Calculated properties

We ran DFT (LDA) on an isolated sheet of monoclinic SnSTe (Pm, monoclinic) (2 layers) (remark: doubtful) and found that its work function is 5.75 eV.